First-principles data

At the r2SCAN level, the (010) face of TiB (titanium monoboride) in Cmcm shows a work function Φ of 3.36 eV.

According to r2SCAN+U, Tl<sub>2</sub>Ba<sub>5</sub>Mn<sub>5</sub>(SO<sub>4</sub>)<sub>12</sub> in P2 (remark: the magnetic order is undecided) has a largest local moment of 4.30 μ_B, a saturation magnetization of 0.28 T and a magnetic energy difference ΔE = E<sub>other</sub> − E<sub>FM</sub> (lowest-energy other order) of 0.0 meV per magnetic atom.